We ran mBEEF on C4HfNb5 (C2/m) and found that its N(E) within ~0.2 eV of E_F is 0.383 states/eV per atom. When the (11-20) surface of ordered In0.6Ga0.4P0.8Sb0.2 (R3m) (8.2 Å film) is calculated with HSE06 hybrid DFT, the calculated minimum direct band gap is 1.860 eV. When a free-standing 2D crystal of ordered W0.5Mo0.5S1.5Se0.5 (Pmn21) (1 layer) is calculated with rVV10 (remark: doubtful), the electron affinity (EA) is 4.37 eV. We ran r2SCAN meta-GGA on a neutral Ga vacancy defect (Vac_Ga) (next to 1 N) in AlGa5N3P3 (Cm) (36-atom cell) and found that its max. displacement of host atoms is 0.563 Å.